Calculated properties

Task: estimate the LDA + Kubo-Greenwood on PBEsol geometries result for randomly placed interstitial O atoms in Co (space group P63/mmc) (6.2 per 100 lattice sites, begun with parallel moments, atoms at rest, averaged over directions) (remark: not checked against measurements).
Answer: residual resistivity of one spin channel alone (spin parallel to the starting moments) 180 μΩ cm and residual resistivity of one spin channel alone (spin antiparallel to the starting moments) 110 μΩ cm